Computed values

With PBE, we obtain for CdLi (Pm3̄m) (remark: doubtful) a mean Fermi velocity of 10.98 10⁵ m/s. With PBE+D3(BJ), we obtain for WVS2Se2 (P3m1) a net moment of 0.1 μB/atom.